Formula; Space group; Case; Functional; Remark; Substitution energy E_sub [eV]
Al6Ge5; R-3c; Sn_Al center, on 1 of 24 sublattice sites; DFT (LDA); doubtful: it includes the strain energy of another functional's geometry; 0.90